Task: estimate the ωB97X-D3(BJ) result for the activated complex in the gas-phase protolytic reaction between SiH₂I₂ and CH₃CH(CH₃)OH that yields SiH₂IOCH(CH₃)₂ and HI (on the singlet potential energy surface).
Answer: H-I distance (forming bond) 2.19 angstrom and Mayer bond index for the forming H-I bond 0.29

Q: What does ωB97X-D3(BJ) give for the reactant complex (RC) of the protolysis TaI₅(g) + CH₃SH(g) → Ta(CH₃S)I₄(g) + HI(g) (spin multiplicity 1)?
A: The r(H–I) for the bond made in the reaction is 3.07 angstrom and the bond order (Mayer) of the H–I bond formed on going from reactants to products is 0.00.